- Tl2Ag2SiS4 [C2/c]: HSE06 calculated direct band gap 2.73 eV
- emplectite (BiCuS₂): HSE06 calculated direct band gap 1.48 eV [measured: band gap = 1.65 eV]
- orthorhombic Cs₂SrCaBi₂ [Pmc2₁]: HSE06 calculated direct band gap 1.60 eV
- SrTaO2N [Ima2]: HSE06 calculated direct band gap 2.42 eV [measured: SrTaO2N (I4/mcm): optical gap = 2.1 eV (powder, diffuse reflectance onset)]
- hexagonal TiAsI₃Cl₄ [P6₃mc]: r2SCAN+D4 calculated direct band gap 2.01 eV
- monoclinic La₂(CN₂)₃ [C2/m]: r2SCAN calculated direct band gap 3.51 eV
- ZrIBr [P21/m]: HSE06 calculated direct band gap 0.71 eV
- tetragonal WMoF₆ [P4/mmm]: r2SCAN+U calculated direct band gap 3.53 eV
- monoclinic CsTlSiO₄ [Cc]: PBE calculated direct band gap 1.85 eV
- rhombohedral Th₃N₄ (thorium(IV) nitride) [R-3m]: HSE06 calculated direct band gap 2.86 eV
- monoclinic RbLu₂OF₅ [Pm]: HSE06 calculated direct band gap 6.81 eV
- orthorhombic K₂CrSe₂ [Cmcm]: PBE calculated direct band gap 1.16 eV
- monoclinic HoScO₂Br₂ [P2/c]: HSE06 (remark: 4f levels left out) calculated direct band gap 4.56 eV
- monoclinic TlAl₃Te₅ [P2₁]: r2SCAN+rVV10 calculated direct band gap 1.44 eV
- monoclinic CmBO₃ [P2₁]: HSE06 calculated direct band gap 5.82 eV
- trigonal Na₂ReCl₆ [P-31m]: r2SCAN+rVV10 calculated direct band gap 2.01 eV
- orthorhombic Pb₂HfTiO₆ [Pmm2]: HSE06 calculated direct band gap 3.73 eV, ρ_calc 8.97 g/cm³, energy relative to the most stable decomposition products 34 meV atom⁻¹
- Cs5GdO4 [P42/n]: PBE calculated direct band gap 1.13 eV
- orthorhombic TlCaSiF₇ [Cmcm]: HSE06 calculated direct band gap 4.43 eV
- Rb2CuInCl6 [Fm-3m]: HSEsol calculated direct band gap 1.37 eV, ρ_calc 3.71 g/cm³, energy relative to the most stable decomposition products 23 meV atom⁻¹
- NaPO3 [P-1]: r2SCAN0 calculated direct band gap 8.60 eV, ρ_calc 2.73 g/cm³, energy relative to the most stable decomposition products -73 meV atom⁻¹ [measured: NaPO3 (phase not stated): density = 2.48 g/cm³ (288 to 298 K)]
- Li3Sc3Te2O12 [P1]: HSE06 calculated direct band gap 5.58 eV
- Pa2O4S [R-3m]: HSE06 calculated direct band gap 3.57 eV
- monoclinic Li₃(CN₂)(N₃) [Cm]: HSE06 calculated direct band gap 5.13 eV
- tetragonal TlAg₂PS₄ [I-42m]: HSE06 calculated direct band gap 2.81 eV
- tetragonal KMn₂AsS [I4mm]: HSE06 calculated direct band gap 1.89 eV
- orthorhombic SrAg₂O₄ [Cmmm]: HSE06 calculated direct band gap 2.61 eV
- tetragonal ScSbO₄ [I-4m2]: HSE06 calculated direct band gap 4.95 eV
- tetragonal TlSr₂TaO₆ [I4/m]: r2SCANh calculated direct band gap 3.78 eV, ρ_calc 7.85 g/cm³, energy relative to the most stable decomposition products 19 meV atom⁻¹
- tetragonal NaMgN [P-42₁m]: HSE06 calculated direct band gap 1.81 eV
- CsN5 [I4cm]: r2SCAN calculated direct band gap 5.82 eV
- AgP2 [P21/c]: HSEsol calculated direct band gap 1.32 eV, ρ_calc 5.12 g/cm³, energy relative to the most stable decomposition products -10 meV atom⁻¹ [measured: density = 5.01 g/cm³]